DFT results

Compound  Space group  Functional  E$_{mix}$ (ref. MoS$_2$ and MoSe$_2$, both R3m) [meV atom⁻¹]
Mo2SeS3  Cm  PBE+D3(BJ)  1.130